At the rev-vdW-DF2 level, Al(Me-amd)Cl adsorbed on Al/Ru-terminated RuAl(110) (Me-amd: N,N'-dimethylacetamidinate) shows a shortest bond from adsorbate Al to surface Ru of 2.48 Å, a shortest bond from adsorbate Al to surface Al of 3.03 Å, a shortest bond from adsorbate N to surface Ru of 2.29 Å, a longest Al-N bond length within the adsorbate of 2.01 Å, a longest C-N bond length within the adsorbate of 1.47 Å and a Al-C bond length within the adsorbate of 2.42 Å.